Ti-decorated (0001) Σ7 twist GB in HCP Ru, number of solute atoms per unit GB area = 0.75 nm⁻²; DFT (r2SCAN) (remark: this method missed its lab check); most negative segregation energy among the sites, from the most stable site in bulk Ru (negative = attractive): -0.38 eV